First-principles data

We ran r2SCAN on Cr$_2$In$_2$MnS$_6$ in C2/m and found that its E$_f$ is -0.8 eV per atom. We ran r2SCAN on Ir$_4$ScLa$_2$As$_3$ in P-4m2 and found that its E$_f$ is -1.0 eV per atom. We ran r2SCAN on Ir$_4$CaSi$_3$ in P4/mmm and found that its E$_f$ is -0.8 eV per atom. When V$_2$AmGdO$_8$ in I-4m2 is calculated with r2SCAN, the E$_f$ is -3.1 eV per atom.